Computed values

## Mg2AgGaTe4 in I-42m, +3% uniaxial strain along [001]
DFT-HSE06 results
mean strain normal to the load axis: -1.135 %

## Ag2SnF6 in P-31m
DFT-r2SCAN results
frequency of the lowest Γ-point optical mode (negative values denote imaginary frequencies): 13.09 cm^-1
orientationally averaged electronic relative permittivity ε_r,∞: 2.641
orientationally averaged refractive index in the long-wavelength limit: 1.625